Simulation summary

formula & symmetry & functional & result \\
\hline
intermetallic NiIr & R$\bar{3}$m & r2SCAN & unscreened free-carrier plasma energy ħω_p 7.30 eV; minimum principal-axis bare plasma energy ħω_p,min 6.10 eV; energy of the lowest-lying plasmon 16.50 eV; quasi-static Q$_{LSPR}$ (−ε$_{1}$/ε$_{2}$) at 633 nm 0.58; absorptance averaged over the solar spectrum in the opaque limit 25 %; T$_{lum}$ (film thickness 10 nm) 15 % \\
Ba2IrPd3Sn4 & P-4m2 & r2SCAN & unscreened free-carrier plasma energy ħω_p 4.14 eV; minimum principal-axis bare plasma energy ħω_p,min 2.45 eV; energy of the lowest-lying plasmon 11.58 eV; quasi-static Q$_{LSPR}$ (−ε$_{1}$/ε$_{2}$) at 633 nm 0.60; absorptance averaged over the solar spectrum in the opaque limit 38 %; T$_{lum}$ (film thickness 10 nm) 40 % \\
intermetallic CaPtSn$_{2}$ & Cmcm & r2SCAN & unscreened free-carrier plasma energy ħω_p 4.62 eV; minimum principal-axis bare plasma energy ħω_p,min 4.39 eV; energy of the lowest-lying plasmon 13.43 eV; absorptance averaged over the solar spectrum in the opaque limit 44 %; T$_{lum}$ (film thickness 10 nm) 24 %; spectral width of the hyperbolic regime 0.00 eV \\
intermetallic SrMg$_{9}$Pd$_{2}$ & I4$_{1}$/amd & r2SCAN & unscreened free-carrier plasma energy ħω_p 3.96 eV; minimum principal-axis bare plasma energy ħω_p,min 3.61 eV; energy of the lowest-lying plasmon 10.45 eV; quasi-static Q$_{LSPR}$ (−ε$_{1}$/ε$_{2}$) at 633 nm 1.5; absorptance averaged over the solar spectrum in the opaque limit 22 %; T$_{lum}$ (film thickness 10 nm) 35 % \\